Calculated properties

Formula & Space group & Case & Functional & Ionization potential [eV] \\
\hline
monoclinic silver indium iodide AgInI4 & P2/m & sheet, 2 monolayers & HSE06@PBE & 6.27 \\